Simulation summary

LaPtGe2 [#11], neutral Ge monovacancy (V_Ge) (4-fold site), 32-atom cell
functional: PBEsol
near-Fermi-level density of states (DOS, window half-width ≈ 0.4 eV): 0.440 states/eV per atom

TiAl6 [#12], neutral Ti monovacancy (V_Ti), 56-atom cell, Ti-rich
functional: PET-OMAD-S (machine-learned potential)
E_form: 2.09 eV

Sr4Ni4Sn2SiGe5 [Cm]
functional: LDA
near-Fermi-level density of states (DOS, window half-width ≈ 0.4 eV): 0.496 states/eV per atom

NiFe, thin (110)-oriented layer, about 9 Å thick ({100} on the underlying cubic axes), with Ru for the outermost Fe
functional: PBEsol
net spin moment: 1.31 Bohr magnetons per atom

WRh2Co [#40], (100) slab, 8.5 Å film
functional: BEEF-vdW
net spin moment: 0.25 Bohr magnetons per atom

γ2-Mn5Al8 [#160], substitutional Zn impurity at the Mn site (Zn_Mn) (next to 6 Al and 6 Mn), 1 in 10
functional: HSE06
remark: doubtful: it includes the strain energy of another functional's geometry
energy of substitution: -0.36 eV

Al3As2Sb [Pm]
functional: mTASK
calculated widest DOS gap near the Fermi level EF: 2.078 eV
calculated HOMO-LUMO gap: 2.078 eV

La2Cu4Ga3Sn [#115], neutral antisite Cu on the Ga sublattice (Cu_Ga) (4-fold site), 30-atom cell
functional: r2SCAN+SOC
near-Fermi-level density of states (DOS, window half-width ≈ 0.4 eV): 0.516 states/eV per atom

RbLiTeCl6 [#149], neutral Kr at an interstitial site (Kr_i), 27-atom cell, from the pure elements
functional: SevenNet-l3i5 (machine-learned potential)
E_form: 1.46 eV

TaMn2Co3 [Cmmm], (010) surface, 12.3 Å film
functional: r²SCAN
work function Φ: 4.76 eV

VNbO4 [#35], (100) slab, 13.1 Å film
functional: GAM
remark: doubtful: it includes the strain energy of another functional's geometry
surface energy: 0.62 J/m2

TiCr6P4 [P-6m2]
functional: PBEsol+DMFT
largest local d moment surviving at long times in the paramagnet: 0.636 μB
largest instantaneous d-shell magnetic moment: 2.041 μB

Si2Se [#63], two-dimensional structure, 2 layers
functional: HSE06
calculated electronic band gap: 0.65 eV

BaCoGa6 [P4/mmm], Zn substituting for Ga (next to 5 Ga), 16.7% Zn
functional: HISS
near-Fermi-level density of states (DOS, window half-width ≈ 0.4 eV): 0.361 states/eV per atom

Ga5AlP6 [#115]
functional: RS-DDH
calculated widest DOS gap near the Fermi level EF: 2.176 eV
calculated HOMO-LUMO gap: 2.176 eV

Au3Cu [Pm-3m], Pt substituting for Au, 1 in 24
functional: PBEsol
energy of substitution: -0.21 eV

Y2TeSe [P4mm], I substituting for Te, 1 in 8
functional: PBEsol
near-Fermi-level density of states (DOS, window half-width ≈ 0.4 eV): 0.504 states/eV per atom

Pt3Pd [#194], (10-10) slab, 9.4 Å film
functional: PBEsol
remark: doubtful
near-Fermi-level density of states (DOS, window half-width ≈ 0.2 eV): 1.153 states/eV per atom

V4Ni2Pd [#65]
functional: LDA
remark: doubtful: it includes the strain energy of another functional's geometry
enthalpy of formation: -0.12 eV per atom

Cr2Ga2SeS5 [Cm]
functional: rev-vdW-DF2
electron effective mass m*: 0.89 m0

HfSn2GeO8 [#8], neutral O monovacancy (V_O) (site 6 of 8), 36-atom cell, from the pure elements
functional: PBEsol
E_form: 4.96 eV

W4Pt5Cu [P4/mmm]
functional: MACE-MPA-0 (machine-learned potential)
compression modulus: 264 GPa

KRhO2 [#166], substitutional Pt impurity at the Rh site (Pt_Rh), 1 in 7
functional: r²SCAN
remark: doubtful: two programs disagree under PBEsol
energy of substitution: 2.11 eV

Ba3GeO [Pnma], (100) surface, 3.8 Å film
functional: r2SCAN+rVV10
surface energy: 0.64 J/m2

Sr2InSn [#225]
functional: r²SCAN
calculated electronic band gap: 0.00 eV

Ti3Cu4Si2 [P-62m], (10-10) surface, 10.5 Å film
functional: HSE06
calculated electronic band gap: 0.00 eV

FeCoNiB3 [Cm], Li substituting for Ni (site 2 of 2), 1 in 6
functional: PBEsol+DMFT
largest local d moment surviving at long times in the paramagnet: 0.840 μB
largest instantaneous d-shell magnetic moment: 1.855 μB

Ca2AgCu3Sn4 [#115], neutral antisite Cu on the Sn sublattice (Cu_Sn) (site 1 of 3), 30-atom cell
functional: r²SCAN
near-Fermi-level density of states (DOS, window half-width ≈ 0.4 eV): 0.392 states/eV per atom

CaSn2S5 [Pmmn]
functional: GW (G0W0@r2SCAN)
calculated widest DOS gap near the Fermi level EF: 2.666 eV
calculated HOMO-LUMO gap: 2.666 eV

ScCuB [#63], neutral Sc monovacancy (V_Sc), 30-atom cell, from the pure elements
functional: PET-OMAD-S (machine-learned potential)
E_form: 4.23 eV

ordered In0.5Ga0.5S0.5Te0.5 [#6], neutral S monovacancy (V_S) (next to 1 Ga and 2 In), 32-atom cell, from the pure elements
functional: PBEsol
E_form: 2.22 eV

lisiguangite (CuPtBiS3), (001) slab, 6.2 Å film
functional: r2SCAN+D3(BJ)-ATM+SOC
calculated electronic band gap: 0.78 eV